Calculated properties

Sr2AuP (R3m) by DFT-PBEsol => C33 52.44 GPa, C44 17.81 GPa, polycrystalline Poisson's ratio ν (Hill average) 0.291, longitudinal wave velocity of the polycrystalline aggregate 3.212 km s⁻¹, aggregate shear-wave velocity V_S 1.744 km s⁻¹, elastic Debye temperature θ_D 185.5 K
Mg2RhAlIn2 (C2/m) by DFT-r2SCAN => E_form -0.26 eV per atom